Calculated properties

* PtSnHfSe6 (R3), nanosheet, 2L: SOGGA IP 5.7 eV